Tl2GeO3 in Aem2 by DFT (r2SCAN) => crystal density 7.74 g/cm^3, E_coh 4.08 eV per atom
CsPt2Al2 in R-3m by r2SCAN+rVV10 => crystal density 7.51 g/cm^3, E_hull (compound itself excluded from the hull) 410 meV atom⁻¹, E_coh 4.57 eV per atom, DOS at the Fermi level 0.38 per eV per atom